Simulation summary

r²SCAN predicts that Ag at the coincidence interface of Ru(0001) with Ta-terminated WC-type TaN(0001) (one solute atom per 1.01 nm², matched at 16:13 surface cells, rotated by 13.9°, TaN strained by 2.2% and 2.2%) (remark: not checked against measurements; an idealized interface, with no sites tried inside the TaN; the host has moments that may be an artifact; the conductor would break within itself first) has a surface segregation energy, substitutional solute in bulk Ru to the TaN fracture surface, negative if bound of -2.47 eV.